Computed values

Calculations on Cs2SrI3Cl (Immm, #71) (using the Cs2CaI3Cl cell parameters) with HSE06 yield a calculated band gap of 5.12 eV.

Calculations on Sr4AsSe2I (P2/m) with PET-OMat-S+D3(BJ) (machine-learned potential) yield a cell volume per atom of 32.1 Å³/atom.

With HSE06, we obtain for SrFe2Sb2 (P-3m1, #164) (remark: doubtful: it relaxed to a cell whose proportions differ from the given one's by over 8%) a cell volume per atom of 26.4 Å³/atom.

With PET-OMat-S (machine-learned potential), we obtain for SrCr2C2 (I4/mmm, #139) (biaxially strained by -1% in the (001) plane) a wavenumber of the lowest-lying optical phonon at the Brillouin zone centre (negative if imaginary) of 60.83 cm⁻¹.